First-principles data

Q: What does DFT (PBEsol) give for the band of the bend of CH bonded to two C and Hf (the 6th highest in wavenumber of 6 such; 3 modes per cell) at the reacting site before the step O-H* + (O)2Hf(C5H5)(NMe2)* → (O)3Hf(C5H5)* + HNMe2 (earlier: HfCp(NMe2)3 binds at O-H and loses NMe2 as HNMe2, then the grafted group loses NMe2 as HNMe2 to another O-H) on amorphous SiO2 with 4.1 OH per nm² (1.5 nm² cell) (remark: not checked against measurements; one small patch, and a learned potential made the glass)?
A: The integrated IR absorption intensity per cell, polarised along the surface normal is 120 km/mol.